Calculations on the H$_{3}$PO$_{4}$-aided aqueous reaction of water with the SiBN model cluster SiF$_{3}$-NHBH$_{2}$ that breaks the Si–N bond (3 additional explicit water molecules, 1 M etchant, associative mechanism) with LC-ωPBE-D3(BJ)/SMD//B3LYP-D4 (remark: this method missed its lab check) yield a Gibbs energy of the reactant complex relative to the separated reactants (25 °C) of 26.4 kJ/mol, a Gibbs energy of the first intermediate relative to the separated reactants (adduct, 25 °C) of 15.5 kJ/mol, a Gibbs energy of the second transition state relative to the separated reactants (H transfer, 25 °C) of 18.7 kJ/mol, a Gibbs energy of the second intermediate relative to the separated reactants (adduct, 25 °C) of 9.9 kJ/mol, a Gibbs energy of the third transition state relative to the separated reactants (H transfer, 25 °C) of 58.9 kJ/mol and a Gibbs energy of the third intermediate relative to the separated reactants (adduct, 25 °C) of 23.2 kJ/mol.
With ωB97M-V/SMD//B3LYP-D4, we obtain for the wet-chemical oxidation by aqueous ClO⁻ of the Si-Si bond of SiF$_{2}$-Si on a Si(100)-like edge of a 10-atom Si cage cluster passivated with H (microsolvated by 3 additional waters, 1 mol/L etchant, concerted oxidation) (remark: this method missed its lab check) a Gibbs energy of the reactant complex relative to the separated reactants (25 °C) of 32.7 kJ/mol and a Gibbs energy of the product complex relative to the separated reactants (25 °C) of -468.8 kJ/mol.
Calculations on the aqueous oxidation of the Si-Si bond of SiH(OH)-SiH2 in the ring SiH(OH)(SiH2)5 (a cluster model of amorphous silicon) by H2O2 (3 further explicit waters, etchant at 1 mol/L, multistep oxidation) with PBE0-D3(BJ)/SMD//B3LYP-D4 (remark: this method missed its lab check) yield a Gibbs energy of the reactant complex relative to the separated reactants (25 °C) of 15.0 kJ/mol, a Gibbs energy of the first transition state relative to the separated reactants (Si-O forms and 3 H transfers, 25 °C) of 85.0 kJ/mol, a Gibbs energy of the intermediate relative to the separated reactants (adduct, 25 °C) of 71.1 kJ/mol, a Gibbs energy of the second transition state relative to the separated reactants (Si-O forms, Si-Si breaks, O-O breaks and 2 H transfers, 25 °C) of 79.0 kJ/mol and a Gibbs energy of the product complex relative to the separated reactants (25 °C) of -479.4 kJ/mol.
With PBE0-D3(BJ)/SMD//B3LYP-D4, we obtain for HCl-mediated Ge–O bond cleavage in Ge(GeH$_{3}$)$_{3}$–OGeH$_{3}$ in water, a cluster model of germanium's native oxide (associative route in 1 M pre-associated etchant with 3 extra explicit solvent waters) (remark: this method missed its lab check) a Gibbs energy of the reactant complex relative to the separated reactants (25 °C) of 1.9 kJ/mol, a Gibbs energy of the intermediate relative to the separated reactants (adduct, 25 °C) of -1.6 kJ/mol and a Gibbs energy of the product complex relative to the separated reactants (25 °C) of -7.7 kJ/mol.